Computed values

We ran r²SCAN on Ga-site Pd in zinc-blende gallium phosphide and found that its dNN(Pd–P) at q = 0 is 2.33 angstrom, its Pd off-site displacement, q = 0 is 0.11 angstrom, its dNN(Pd–P) at q = -2 is 2.33 angstrom, its Pd off-site displacement, q = -2 is 0.04 angstrom, its dNN(Pd–P) at q = -3 is 2.29 angstrom and its Pd off-site displacement, q = -3 is 0.02 angstrom.
When a Pd interstitial defect in ordered In₀.₅Al₀.₅P in P4̄m2, tetragonal is calculated with DD-RSH-CAM, the dNN(Pd–P) at q = +1 is 2.35 angstrom and the dNN(Pd–P) at q = 0 is 2.55 angstrom.